DFT results

Crystal & Space group & System & Theory & Result & expt. \\
\hline
WC-type NbN & P-6m2 & - & r2SCAN & ΔE_f -1.33 eV atom⁻¹ & NbN (phase not stated): formation enthalpy -236.4 kJ/mol (298.15 K) \\
P₄O₇Se & P-1, No. 2 & - & HSE06+D3 & calculated band gap E_g 4.66 eV & - \\
CaMgSi (calcium magnesium silicide) & Pnma, No. 62 & - & the RPA on a reaction (on r2SCAN's orbitals) & ΔE_RPA for release of Mg(s) 0.40 eV per Mg atom & - \\
CaSi₇N₁₀ & Pc, No. 7 & - & r2SCAN & ΔE_f -1.28 eV atom⁻¹ & - \\
Hf₃Cr₂Ga₆ intermetallic & Pmmn, No. 59 & (011)-oriented surface & r2SCAN & surface energy γ 1.55 J/m² & - \\
AgCuZnGeTe4 & I-4 & - & r2SCAN+rVV10 & magnetization M 0.00 μ_B/atom & - \\
Ba₃Ti₃O₈ (barium titanium oxide) & P-1, No. 2 & - & r2SCAN+U & maximum local magnetic moment 0.64 Bohr magnetons; magnetization 0.00 T; ferromagnetic stabilization energy relative to the lowest competing magnetic order -68 meV per magnetic atom & - \\
CuBSeS & Cc, No. 9 & - & r2SCAN & shear modulus G 61 GPa; modulus of elasticity 154 GPa & - \\